Computed values

| crystal | method | remark | result |
|---|---|---|---|
| CCHC(C)O on Mo(321) | RPBE//rev-vdW-DF2 | the same calculation in rev-vdW-DF2 missed its lab check | E_form (ref. CH4(g), H2O(g), H2(g)) 4.62 eV |
| gas-phase reaction SiH2(NEt2)2 + HF → SiH2F(NEt2) + HNEt2 | ωB97M(2)//PBE0-D3(BJ) | not checked against measurements | enthalpy change of the reaction at 298 K -88.2 kJ mol⁻¹ |